First-principles data

RuAu₂Zn₅ (space group I4/mmm) / DFT-r2SCAN / avg. Bader vol. (Ru): 17.6 Å³ / avg. Bader vol. (Au): 19.2 Å³ / avg. Bader vol. (Zn): 12.2 Å³
Pb₂As₂O₅ (space group P2₁/c) / DFT-r2SCAN / avg. Bader vol. (Pb): 24.4 Å³ / avg. Bader vol. (As): 18.1 Å³ / avg. Bader vol. (O): 14.9 Å³
EuCu₄As₂ (space group R3̄m) / DFT-r2SCAN / avg. Bader vol. (Eu): 19.3 Å³ / avg. Bader vol. (Cu): 12.6 Å³ / avg. Bader vol. (As): 21.9 Å³
Sr₂CaZn₃ (space group P4/mmm) / DFT-r2SCAN / avg. Bader vol. (Sr): 22.0 Å³ / avg. Bader vol. (Ca): 15.7 Å³ / avg. Bader vol. (Zn): 35.4 Å³
Rb₂Cu₂TiS₄ (space group P4₂/mcm) / DFT-r2SCAN / avg. Bader vol. (Rb): 26.4 Å³ / avg. Bader vol. (Cu): 14.2 Å³ / avg. Bader vol. (Ti): 9.6 Å³ / avg. Bader vol. (S): 29.2 Å³
Sr₂ZnNbO₆ (space group C2/m) / DFT-r2SCAN / avg. Bader vol. (Sr): 15.9 Å³ / avg. Bader vol. (Zn): 7.8 Å³ / avg. Bader vol. (Nb): 8.7 Å³ / avg. Bader vol. (O): 12.9 Å³
Hf₃CoAl₃Si₂ (space group P6̄2m) / DFT-r2SCAN / avg. Bader vol. (Hf): 14.6 Å³ / avg. Bader vol. (Co): 24.8 Å³ / avg. Bader vol. (Al): 8.3 Å³ / avg. Bader vol. (Si): 25.1 Å³
Zr₄IrCu (space group P4/mmm) / DFT-r2SCAN / avg. Bader vol. (Zr): 17.7 Å³ / avg. Bader vol. (Ir): 24.7 Å³ / avg. Bader vol. (Cu): 20.1 Å³
C₁₆H₁₆BLiO₂₀ (space group I4̄) / r2SCAN+rVV10 / avg. Bader vol. (Li): 3.1 Å³ / avg. Bader vol. (H): 6.0 Å³ / avg. Bader vol. (B): 1.2 Å³ / avg. Bader vol. (C): 6.0 Å³ / avg. Bader vol. (O): 15.4 Å³
Sc2Os5B4 (space group Pbam) / DFT-r2SCAN / avg. Bader vol. (Sc): 9.0 Å³ / avg. Bader vol. (Os): 16.4 Å³ / avg. Bader vol. (B): 7.4 Å³
CuAu₄Ge (space group C2/m) / DFT-r2SCAN / avg. Bader vol. (Cu): 12.2 Å³ / avg. Bader vol. (Au): 19.5 Å³ / avg. Bader vol. (Ge): 14.8 Å³
Li₂TlNbS₄ (space group I4̄2m) / DFT-r2SCAN / avg. Bader vol. (Li): 4.2 Å³ / avg. Bader vol. (Tl): 29.8 Å³ / avg. Bader vol. (Nb): 14.1 Å³ / avg. Bader vol. (S): 34.6 Å³
LiCdPO₄ (space group Pna2₁) / DFT-r2SCAN / avg. Bader vol. (Li): 3.2 Å³ / avg. Bader vol. (Cd): 14.7 Å³ / avg. Bader vol. (P): 2.8 Å³ / avg. Bader vol. (O): 15.1 Å³
Ti₄WCo₃ (space group P4/mmm) / DFT-r2SCAN / avg. Bader vol. (Ti): 10.0 Å³ / avg. Bader vol. (W): 21.2 Å³ / avg. Bader vol. (Co): 17.1 Å³
C3H9BF3P (space group P21/m) / r2SCAN+rVV10 / avg. Bader vol. (C): 12.4 Å³ / avg. Bader vol. (H): 5.9 Å³ / avg. Bader vol. (B): 1.9 Å³ / avg. Bader vol. (P): 10.7 Å³ / avg. Bader vol. (F): 16.3 Å³
nickel arsenide sulfide (NiAsS) (space group P2₁3) / DFT-r2SCAN / avg. Bader vol. (Ni): 10.8 Å³ / avg. Bader vol. (As): 17.0 Å³ / avg. Bader vol. (S): 17.9 Å³
YSc₂ZnO (space group P4/mmm) / DFT-r2SCAN / avg. Bader vol. (Y): 16.6 Å³ / avg. Bader vol. (Sc): 13.5 Å³ / avg. Bader vol. (Zn): 34.0 Å³ / avg. Bader vol. (O): 12.2 Å³
Rb₅OBr (space group C2/c) / r2SCAN+rVV10 / avg. Bader vol. (Rb): 50.4 Å³ / avg. Bader vol. (O): 23.2 Å³ / avg. Bader vol. (Br): 56.6 Å³
Rb₂SrPuO₆ (space group Fm3̄m) / DFT-r2SCAN / avg. Bader vol. (Rb): 24.5 Å³ / avg. Bader vol. (Sr): 16.8 Å³ / avg. Bader vol. (Pu): 12.3 Å³ / avg. Bader vol. (O): 16.0 Å³
V12PdPt3 (space group Pmmm) / DFT-r2SCAN / avg. Bader vol. (V): 11.0 Å³ / avg. Bader vol. (Pd): 20.2 Å³ / avg. Bader vol. (Pt): 22.6 Å³
La₄Pd₃Te₈ (space group P4̄m2) / r2SCAN+rVV10 / avg. Bader vol. (La): 22.1 Å³ / avg. Bader vol. (Pd): 19.8 Å³ / avg. Bader vol. (Te): 32.3 Å³
CsLiIn2I8 (space group P-3) / r2SCAN+rVV10 / avg. Bader vol. (Cs): 43.5 Å³ / avg. Bader vol. (Li): 4.2 Å³ / avg. Bader vol. (In): 21.7 Å³ / avg. Bader vol. (I): 50.5 Å³
C₃H₅NO₃ (space group P2₁/c) / r2SCAN+rVV10 / avg. Bader vol. (C): 6.1 Å³ / avg. Bader vol. (H): 4.1 Å³ / avg. Bader vol. (O): 16.6 Å³ / avg. Bader vol. (N): 13.0 Å³
LaMg6Ag4 (space group P-6m2) / DFT-r2SCAN / avg. Bader vol. (La): 27.3 Å³ / avg. Bader vol. (Mg): 8.2 Å³ / avg. Bader vol. (Ag): 40.2 Å³